Relaxed structures from a DFT study of SiClCH3 adsorbed on Ni/Si-terminated NiSi(010) (axes b < a < c)

They can include metastable forms and reference structures, such as a clean host or a free molecule. Learned potentials proposed many of the starting structures, and made any amorphous part.

A slab (CClH3Ni40Si41), relaxed in rev-vdW-DF2 with the first 32 atoms held:
86
Lattice="11.2008 0 0 -5.6004 10.3126 0 0 0 22.5" pbc="T T F"
Ni 1.742 0.04 6
Ni 7.342 0.04 6
Si -0.473 0.931 6
Si 5.128 0.931 6
Ni 1.058 2.618 6
Ni 6.659 2.618 6
Si 3.273 3.509 6
Si 8.873 3.509 6
Ni 1.742 5.196 6
Ni 7.343 5.196 6
Si -0.473 6.087 6
Si 5.128 6.087 6
Ni 1.058 7.774 6
Ni 6.659 7.774 6
Si -2.328 8.666 6
Si 3.273 8.666 6
Si 2.328 1.647 7.682
Si 7.928 1.647 7.682
Ni -1.058 2.538 7.682
Ni 4.542 2.538 7.682
Si 0.473 4.225 7.682
Si 6.073 4.225 7.682
Ni -1.742 5.117 7.682
Ni 3.858 5.117 7.682
Si -3.273 6.803 7.682
Si 2.328 6.803 7.682
Ni -1.058 7.695 7.682
Ni 4.542 7.695 7.682
Si 0.473 9.382 7.682
Si 6.073 9.382 7.682
Ni -1.742 10.273 7.682
Ni 3.858 10.273 7.682
Ni 1.769 0.04 9.339
Si -0.452 0.95 9.34
Si 3.249 3.503 9.339
Si 8.869 3.514 9.349
Ni 7.359 5.206 9.34
Si 5.181 6.089 9.312
Si 3.24 8.687 9.308
Ni 7.335 0.053 9.353
Si 5.141 0.936 9.351
Ni 1.055 2.639 9.376
Ni 6.67 2.64 9.397
Ni 1.723 5.206 9.374
Si -0.488 6.101 9.359
Ni 1.033 7.784 9.354
Ni 6.684 7.788 9.362
Si -2.309 8.639 9.384
Ni 3.879 5.13 10.925
Ni 4.537 7.72 10.91
Si 2.364 1.627 11.025
Si 7.96 1.629 11.043
Ni 4.545 2.543 11.01
Ni -1.084 2.554 11.035
Ni -1.748 5.112 11.025
Si 2.372 6.838 10.987
Si 0.458 9.335 11.047
Si 6.063 9.406 10.996
Ni -1.719 10.256 11.032
Ni 3.886 10.273 10.988
Si 0.43 4.255 11.073
Si 6.063 4.278 11.06
Si -3.317 6.736 11.097
Ni -1.104 7.656 11.144
Ni 7.38 0.027 12.547
Ni 1.075 2.647 12.529
Ni 6.652 2.653 12.519
Ni 1.838 5.257 12.502
Ni 6.562 7.839 12.543
Ni 1.715 0.084 12.57
Si -0.405 0.923 12.642
Si 5.25 0.895 12.632
Si 3.207 3.483 12.622
Si 5.022 6.141 12.648
Ni 1.145 7.802 12.579
Si 8.765 3.501 12.698
Ni 7.175 5.267 12.736
Si -0.317 6.059 12.747
Si 3.296 8.61 12.681
Si -2.484 8.659 12.659
Si -1.373 4.726 14.383
Cl 8.029 5.759 15.012
H 0.448 3.688 15.679
C -0.488 4.2 15.947
H -1.115 3.515 16.535
H -0.245 5.083 16.558

A slab (CClH3Ni40Si41), relaxed in rev-vdW-DF2 with the first 32 atoms held:
86
Lattice="11.2008 0 0 -5.6004 10.3126 0 0 0 22.5" pbc="T T F"
Ni 1.742 0.04 6
Ni 7.342 0.04 6
Si -0.473 0.931 6
Si 5.128 0.931 6
Ni 1.058 2.618 6
Ni 6.659 2.618 6
Si 3.273 3.509 6
Si 8.873 3.509 6
Ni 1.742 5.196 6
Ni 7.343 5.196 6
Si -0.473 6.087 6
Si 5.128 6.087 6
Ni 1.058 7.774 6
Ni 6.659 7.774 6
Si -2.328 8.666 6
Si 3.273 8.666 6
Si 2.328 1.647 7.682
Si 7.928 1.647 7.682
Ni -1.058 2.538 7.682
Ni 4.542 2.538 7.682
Si 0.473 4.225 7.682
Si 6.073 4.225 7.682
Ni -1.742 5.117 7.682
Ni 3.858 5.117 7.682
Si -3.273 6.803 7.682
Si 2.328 6.803 7.682
Ni -1.058 7.695 7.682
Ni 4.542 7.695 7.682
Si 0.473 9.382 7.682
Si 6.073 9.382 7.682
Ni -1.742 10.273 7.682
Ni 3.858 10.273 7.682
Si 3.229 3.495 9.332
Ni 7.364 5.201 9.347
Si 5.179 6.107 9.302
Ni 6.68 7.799 9.347
Si 3.255 8.688 9.323
Ni 1.757 0.054 9.361
Ni 7.337 0.051 9.354
Si 5.136 0.919 9.351
Si -0.46 0.957 9.352
Ni 1.046 2.636 9.367
Ni 6.67 2.62 9.376
Si 8.882 3.503 9.362
Ni 1.72 5.203 9.38
Si -0.478 6.093 9.359
Ni 1.036 7.788 9.353
Si -2.308 8.661 9.378
Ni 3.876 5.135 10.895
Ni 4.52 2.52 10.976
Si 6.019 4.232 10.985
Ni -1.732 5.109 11.021
Si -3.266 6.785 11.048
Si 2.372 6.85 10.98
Ni 4.538 7.717 10.954
Si 0.453 9.354 11.043
Si 6.081 9.377 11.02
Ni -1.734 10.265 11.048
Ni 3.888 10.279 11
Si 7.95 1.636 11.056
Si 2.318 1.658 11.085
Ni -1.08 2.549 11.088
Si 0.46 4.21 11.102
Ni -1.083 7.666 11.118
Ni 6.611 2.667 12.516
Ni 7.224 5.24 12.539
Ni 1.866 5.273 12.479
Ni 7.356 0.044 12.559
Ni 1.741 0.051 12.589
Si -0.356 0.907 12.616
Si 3.291 3.528 12.634
Si 5.08 6.074 12.644
Ni 1.127 7.806 12.572
Ni 6.606 7.786 12.559
Si 5.22 0.898 12.655
Ni 1.127 2.677 12.712
Si 8.73 3.522 12.714
Si -0.315 6.048 12.737
Si -2.449 8.614 12.707
Si 3.263 8.63 12.679
Si -1.247 4.612 14.388
Cl 0.35 3.382 15.13
H -2.956 5.962 15.544
C -2.138 5.308 15.883
H 8.638 4.497 16.493
H -1.448 5.898 16.504

A slab (CClH3Ni40Si41), relaxed in rev-vdW-DF2 with the first 32 atoms held:
86
Lattice="11.2008 0 0 -5.6004 10.3126 0 0 0 22.5" pbc="T T F"
Ni 1.742 0.04 6
Ni 7.342 0.04 6
Si -0.473 0.931 6
Si 5.128 0.931 6
Ni 1.058 2.618 6
Ni 6.659 2.618 6
Si 3.273 3.509 6
Si 8.873 3.509 6
Ni 1.742 5.196 6
Ni 7.343 5.196 6
Si -0.473 6.087 6
Si 5.128 6.087 6
Ni 1.058 7.774 6
Ni 6.659 7.774 6
Si -2.328 8.666 6
Si 3.273 8.666 6
Si 2.328 1.647 7.682
Si 7.928 1.647 7.682
Ni -1.058 2.538 7.682
Ni 4.542 2.538 7.682
Si 0.473 4.225 7.682
Si 6.073 4.225 7.682
Ni -1.742 5.117 7.682
Ni 3.858 5.117 7.682
Si -3.273 6.803 7.682
Si 2.328 6.803 7.682
Ni -1.058 7.695 7.682
Ni 4.542 7.695 7.682
Si 0.473 9.382 7.682
Si 6.073 9.382 7.682
Ni -1.742 10.273 7.682
Ni 3.858 10.273 7.682
Si -0.412 0.934 9.301
Si 8.85 3.541 9.323
Si -0.47 6.123 9.349
Si 3.246 8.636 9.336
Ni 1.773 0.043 9.362
Ni 7.319 0.038 9.386
Si 5.12 0.941 9.361
Ni 1.08 2.641 9.352
Ni 6.635 2.632 9.366
Si 3.298 3.51 9.375
Ni 1.763 5.202 9.361
Ni 7.333 5.219 9.357
Si 5.124 6.084 9.36
Ni 1.05 7.788 9.361
Ni 6.662 7.787 9.364
Si -2.311 8.668 9.375
Ni -1.052 2.553 10.917
Ni 3.879 10.254 10.881
Si 2.329 1.64 11.032
Si 8.011 1.678 10.967
Si 0.457 4.249 11.018
Si 6.062 4.215 11.046
Ni -1.72 5.158 10.999
Si 2.346 6.779 11.042
Ni 4.53 7.672 11.019
Si 6.053 9.399 11.043
Ni 4.514 2.52 11.119
Ni 3.888 5.099 11.082
Si -3.296 6.803 11.057
Ni -1.105 7.72 11.115
Si 0.475 9.343 11.09
Ni -1.71 10.287 11.082
Ni 7.495 0.083 12.477
Ni 0.935 2.605 12.534
Ni 6.802 2.682 12.534
Si 5.39 0.941 12.628
Si 10.628 0.884 12.626
Ni 1.72 5.203 12.582
Ni 7.373 5.202 12.568
Ni 1.11 7.782 12.598
Ni 6.589 7.813 12.589
Si -2.547 8.699 12.641
Ni 1.654 0.161 12.721
Si 8.933 3.506 12.664
Si 5.224 6.027 12.722
Si -0.398 6.061 12.695
Si 3.265 8.618 12.68
Si 3.181 3.489 12.779
Si 2.493 1.717 14.167
Cl 4.736 0.665 14.743
C 2.01 1.991 15.966
H 1.057 2.54 15.99
H 1.871 1.025 16.473
H 2.775 2.574 16.499
